compound; symmetry; system; theory; remark; result
Sr2SCl2; P-3m1, no. 164; -; r²SCAN+rVV10; -; me* 0.57 m₀
Al6RhRu5; P4/mmm, no. 123; -; LDA; doubtful: it includes the strain energy of another functional's geometry; E_f -0.70 eV/atom
NiZr2Y; P4mm, no. 99; -; r²SCAN; -; "e-ph resistivity at 300 K (I ∥ ab) 39.20 μΩ·cm; ρc (phonon-limited, 300 K) 70.78 μΩ·cm; λ 0.464; electronic MFP λe (T = 300 K) 3.663 nm"
Ga5AlP4As2; P3m1; -2% uniaxial strain along [11-20]; GGA-PBEsol; -; minimum optical phonon frequency ω_min at the Γ point (imaginary modes negative) 40.49 cm^-1
TaHfMo4; P-3m1; on the lattice of TaNbMo4; GGA-PBEsol; -; "near-Fermi-level density of states (DOS, window half-width ≈ 0.2 eV) 0.667 states/eV per atom; unscreened plasma energy averaged over polarisation directions 7.017 eV; unscreened plasma energy in the basal plane 6.999 eV; c-axis Drude plasma frequency 7.051 eV; orientation-averaged ρλ product 7.460 10⁻¹⁶ Ω m²; product of resistivity and electron mean free path in the ab plane 7.505 10⁻¹⁶ Ω m²"
Ga2AuLa3; P4/mmm, no. 123; -2.25% (001) biaxial strain, out-of-plane dimension fixed; HSE; -; theoretical band gap 0.00 eV
ZrHfCa2Sb4; P2/m, no. 10; -; r²SCAN; -; near-Fermi-level density of states (DOS, window half-width ≈ 0.2 eV) 0.171 states/eV per atom
LaNa2KI6; R3, no. 146; biaxial ε∥ = +1%, (0001) plane; GGA-PBEsol; -; static relative permittivity 7.0